DFT results

Within ωB97M-V//ωB97X-D3(BJ), gaseous ZrOF2 (name: difluorooxozirconium) is found to have a zirconium 5s content of the orbital containing the added electron in the relaxed negative ion of 45 %, a zirconium 4d content of the orbital containing the added electron in the relaxed negative ion of 35 %, a fraction of the relaxed anion's excess-electron orbital outside the occupied free-atom shells of 18 % and a r_rms of the extra electron's orbital in the relaxed anion of 2.0 angstrom.